First-principles data

1. CCrN2Nb2 (space group I4/mmm, #139): PBEsol transverse speed of sound in a polycrystal 4.266 km/s, elastic Debye temperature 653.1 K
2. Mn3Ag2 (space group I4/mmm): PBEsol (remark: doubtful) transverse speed of sound in a polycrystal 2.562 km/s, elastic Debye temperature 355.9 K
3. Cl6SnZn (space group P-3, #147): PET-MAD-S 1.6+D3(BJ) (machine-learned potential) transverse speed of sound in a polycrystal 1.414 km/s, elastic Debye temperature 165.1 K
4. InLaRb2Te4 (space group P2/m, #10): r2SCAN transverse speed of sound in a polycrystal 1.631 km/s, elastic Debye temperature 159.7 K